According to harmonic transition-state theory on rev-vdW-DF2, breakdown of CHNH already adsorbed on ruthenium (101̄5) into CH* and NH* (remark: this method missed its lab check on barriers) has a log10(k_f/s⁻¹) at 200 °C of 4.6, a log10(k_f/s⁻¹) at 300 °C of 6.1, a log10(k_f/s⁻¹) at 400 °C of 7.2 and a 300 °C reverse rate constant per site at unit coverages, log10(k/s⁻¹) of 0.6. According to harmonic transition-state theory on rev-vdW-DF2, the reaction Mo((CH3)3CN)2(N(CH3)2)2* → Mo(CH3C(CH2)(CH3)N)((CH3)3CN)(N(CH3)2)2* + H* on Mo(110) precovered with 24.0 B per nm² (surface cell area 1.75 nm²) (remark: this method missed its lab check on clean surfaces' barriers; the search may have missed a lower arrangement of the layer; may be too fast, as any rise to the separated fragments isn't counted) has a log10(k_f/s⁻¹) at 200 °C of -2.7, a log10(k_f/s⁻¹) at 300 °C of -0.1, a log10(k_f/s⁻¹) at 400 °C of 1.8 and a base-10 logarithm of the reactive sticking coefficient at 300 °C of 0.0. According to harmonic transition-state theory on RPBE//rev-vdW-DF2, the reaction of adsorbed RhCl(PF₃)₂ with adsorbed AlH₂ to form adsorbed Rh(PF₃)₂ and AlH₂Cl on Rh(111) (remark: a bond is so stretched that an adsorbate may be little more than its pieces) has a log10 of the forward rate coefficient in s⁻¹ per surface site at 200 °C, for unit coverages of the reactants of 11.4, a log10 of the forward rate coefficient in s⁻¹ per surface site at 300 °C, for unit coverages of the reactants of 11.7, a log10 of the forward rate coefficient in s⁻¹ per surface site at 400 °C, for unit coverages of the reactants of 11.8 and a 300 °C reverse rate constant per site at unit coverages, log10(k/s⁻¹) of 0.1. At the harmonic transition-state theory on rev-vdW-DF2 level, the reaction CH3NH2* → CH3* + NH2* on Al/Sc-terminated Al3Sc(111) (remark: this method missed its lab check on barriers) shows a log10(k_f/s⁻¹) at 200 °C of -4.6, a log10(k_f/s⁻¹) at 300 °C of -1.5, a log10(k_f/s⁻¹) at 400 °C of 0.8, a 300 °C reverse rate constant per site at unit coverages, log10(k/s⁻¹) of -7.4 and a base-10 logarithm of the reactive sticking coefficient at 300 °C of -8.1. At the harmonic transition-state theory on r2SCAN+rVV10//rev-vdW-DF2 level, the reaction Ir(CH3C(O)CC(CH3)O)* → Ir* + CH3C(O)CC(CH3)O* on Ir(211) (remark: the same calculation in rev-vdW-DF2 missed its lab check on barriers; no saddle, and the path may rise further) shows a log10(k_f/s⁻¹) at 200 °C of 5.4, a log10(k_f/s⁻¹) at 300 °C of 6.6, a log10(k_f/s⁻¹) at 400 °C of 7.5 and a 300 °C reverse rate constant per site at unit coverages, log10(k/s⁻¹) of 5.5. At the harmonic transition-state theory on optB88-vdW//rev-vdW-DF2 level, H elimination from cyclo[CH₂CH₂CH₂CH₂CH₂]* to give cyclo[CH₂CH₂CH₂CH₂CH]* + H* on the Si-terminated (011) face of PtSi (b < a < c) (remark: the same calculation in rev-vdW-DF2 missed its lab check on barriers) shows a log10(k_f/s⁻¹) at 200 °C of -0.2, a log10(k_f/s⁻¹) at 300 °C of 1.9, a log10(k_f/s⁻¹) at 400 °C of 3.3, a 300 °C reverse rate constant per site at unit coverages, log10(k/s⁻¹) of -6.7 and a base-10 logarithm of the reactive sticking coefficient at 300 °C of -9.5. According to harmonic transition-state theory on rev-vdW-DF2, the reaction CuI* → Cu* + I* on Cu(111) (remark: this method missed its lab check on barriers) has a log10(k_f/s⁻¹) at 200 °C of 11.0, a log10(k_f/s⁻¹) at 300 °C of 11.2, a log10(k_f/s⁻¹) at 400 °C of 11.4, a 300 °C reverse rate constant per site at unit coverages, log10(k/s⁻¹) of 11.5 and a base-10 logarithm of the reactive sticking coefficient at 300 °C of 0.0. According to harmonic transition-state theory on r2SCAN+rVV10//rev-vdW-DF2, the elementary step Ni(CH₃CH(CH₃)NC(CH₂)NCH(CH₃)CH₃)(ads) → Ni(ads) + CH₃CH(CH₃)NC(CH₂)NCH(CH₃)CH₃(ads) on the mixed Ni/Si-terminated NiSi(111) surface (remark: the same calculation in rev-vdW-DF2 missed its lab check on barriers) has a log10(k_f/s⁻¹) at 200 °C of 4.9, a log10(k_f/s⁻¹) at 300 °C of 6.3, a log10(k_f/s⁻¹) at 400 °C of 7.3 and a 300 °C reverse rate constant per site at unit coverages, log10(k/s⁻¹) of 5.9.